According to HSE06+D3(BJ), C₆H₁₆Al₂Cl₄N₂ [P1̄] has a computed lowest direct bandgap of 7.228 eV and a directional harmonic mean hole mass ⟨1/mh*⟩⁻¹ of 2.804 m_e.

At the optPBE-vdW level, NiPt₂Cu₄ [R3m] shows a magnetization M of 0.1 μB per atom.

At the rev-vdW-DF2 level, SnPb₃O₆ [R3] shows a B0 of 55 GPa.

According to r²SCAN+rVV10, CaPbSn2O6 [P4/mmm] has a computed electronic band gap of 2.4 eV.

At the rMS-RPBEl level, Ga₆PAs₂Sb₃ [P1] (remark: doubtful: it includes the strain energy of another functional's geometry) shows an E_form of -0.2 eV/atom.

At the PET-OMat-S (machine-learned potential) level, NaLaCu₂I₆ [R3̄] shows a B0 of 15 GPa.

At the HLE17 level, ZnSnGeO₅ [C2/c] shows a computed lowest direct bandgap of 2.745 eV.

At the AM05 level, KBaBi [P6̄2m] shows a Voigt–Reuss–Hill shear modulus of 12.40 GPa, a VRH-averaged elastic modulus E of 31.28 GPa, a single-crystal elastic constant C11 of 36.65 GPa, a single-crystal elastic constant C12 of 14.53 GPa and a single-crystal elastic constant C13 of 13.72 GPa.

According to r2SCAN meta-GGA, LaRhNiSnSb [P4/nmm] has an E_form of -0.8 eV/atom.

According to GFN1-xTB (tight binding), WRu8 [I4/mmm] (+4.5% shear strain between [001] and [110]) has an E(ε) − E(0) of 16.55 meV per atom and a shear component of the stress tensor of 7.943 GPa.

At the r2SCAN meta-GGA level, SrMg3PbN4 [Cm] (+3% uniaxial strain along [001]) shows an electron band mass of 0.17 m_e.

At the GGA-PBEsol level, In₈AlGaP₆As₄ [C2] shows a directional harmonic mean hole mass ⟨1/mh*⟩⁻¹ of 0.080 m_e.

At the r2SCAN meta-GGA level, LaZnPO [R3̄m] shows a V/N of 18 A^3/atom.

According to r2SCAN meta-GGA, ScInPbCl₆ [P312] (+1.5% uniaxial strain along [0001], other dimensions held) has a computed electronic band gap of 3.2 eV.

At the GGA-PBEsol level, Pt₂Ni₂GeSi [P4mm] shows an a-axis lattice constant of 3.575 angstrom, a lattice parameter c of 6.091 angstrom, a D_calc of 12.98 g cm⁻³ and an average nearest-neighbor distance of 2.340 angstrom.

At the r2SCAN meta-GGA level, SrMg₂InGe [I4mm] shows a V/N of 25 A^3/atom.

At the HSE06 hybrid DFT level, Cu6Ge [R-3m] (remark: doubtful: it includes the strain energy of another functional's geometry) shows an E_form of 0.0 eV/atom.

According to HSE06 hybrid DFT, BiGaTeO₆ [P312] has a single-crystal elastic constant C33 of 191.4 GPa, a single-crystal elastic constant C44 of 75.77 GPa, a ν_VRH of 0.302, a polycrystalline longitudinal elastic wave velocity vl of 5.822 km s⁻¹, a speed of sound (shear waves, polycrystal) of 3.102 km s⁻¹ and a Debye temperature from elastic wave velocities of 440.8 K.

At the DFT-LDA level, Pb₃CdS₄ [P4/mmm] shows an E_form of -0.7 eV/atom.

According to r2SCAN meta-GGA, Au₃In [Pmmn] (+2.25% biaxial strain in the (001) plane, other dimensions held) has an average nearest-neighbor distance of 2.955 angstrom, a min. In–1NN distance of 2.960 angstrom and a distance from indium to the furthest atom in its first coordination sphere of 3.081 angstrom.

At the r2SCAN meta-GGA level, CrPt₇ [I4/mmm] (+1.5% uniaxial strain along [001]) (remark: doubtful) shows a magnetization M of 0.4 μB per atom.

At the HSE06@PBE level, hexagonal potassium bismuthide [P6₃/mmc] shows a computed electronic band gap of 0.6 eV.

According to PET-MAD-S 1.6 (machine-learned potential), Hf₆CuTe₂ [P6̄2m] (remark: without LO-TO splitting) has a top zone-centre optical mode of 229 1/cm.

According to r2SCAN meta-GGA, Ir₃Co₄ [R3m] (+1% uniaxial strain along [1-100]) has an electronic DOS in a window of about ±0.2 eV centered on the Fermi energy of 0.939 states/eV per atom, a spin polarization P close to the Fermi level of -40.76 % and a largest on-site spin moment of 2.029 μ_B.

According to LAK, ZrNbO₄ [R3̄m] (+2% uniaxial strain along [0001]) has an electronic DOS in a window of about ±0.2 eV centered on the Fermi energy of 1.062 states/eV per atom.

At the r²SCAN+D3(BJ) level, C₁₆H₁₆N₂Se₄ [P1̄] shows a computed electronic band gap of 1.4 eV.

At the HSE06 hybrid DFT level, Ca2Rh3Pt [R-3m] (at 5 GPa) shows a computed electronic band gap of 0.0 eV.

At the rMS-RPBEl level, NbAl₂Co [I4/mmm] (spins alternating (001) planes) shows a magnetization M of 0.0 μB per atom.

At the MS1 level, Ga₃Al₂P₄As [R3m] (+1% biaxial strain in the (0001) plane) shows an electron band mass of 0.38 m_e.

At the r2SCAN meta-GGA level, Sn6Ge7Pb3 [Pm] (at 1 GPa) shows an electronic DOS in a window of about ±0.4 eV centered on the Fermi energy of 0.177 states/eV per atom.

At the SevenNet-l3i5 (machine-learned potential) level, Sc₂SbO₂ [I4/mmm] shows a single-crystal elastic constant C11 of 120.4 GPa, a single-crystal elastic constant C12 of 87.50 GPa, a single-crystal elastic constant C13 of 21.53 GPa, a single-crystal elastic constant C33 of 75.23 GPa and a single-crystal elastic constant C44 of -7.66 GPa.

At the HSE06 hybrid DFT level, Y5S7 [C2/m] shows an electronic DOS in a window of about ±0.4 eV centered on the Fermi energy of 0.127 states/eV per atom.